According to DFT-r2SCAN, MgZr2As2 in P4/mbm has an absorption of a small sphere in water (400 to 700 nm) of 11 μm²/μm³ and an absorption of a small sphere in water (700 to 1350 nm) of 3.6 μm²/μm³. According to DFT-r2SCAN, Ti2CuZn6 in Cmmm has a volume of 14.6 Å³/atom.